Task: estimate the r²SCAN result for CsCo3O6 [Cmcm].
Answer: modulus of rigidity 31 GPa and Young's modulus (Y) 81 GPa

Q: What does r²SCAN give for Mn3Ni12Sb [P4/mmm]?
A: The modulus of rigidity is 92 GPa and the Young's modulus (Y) is 237 GPa.

Q: What does r²SCAN give for Cu2ZnSiTe3S [P1]?
A: The modulus of rigidity is 30 GPa and the Young's modulus (Y) is 77 GPa.

Q: What does r²SCAN give for Sc2Zr3N4 [C2/m]?
A: The modulus of rigidity is 133 GPa and the Young's modulus (Y) is 325 GPa.